Computed values

Q: What does DFT (LDA) give for PrPdZn (P-62m, #189) (compare: structure) (remark: 4f levels left out)?
A: The computed LDA band gap is 0.00 eV.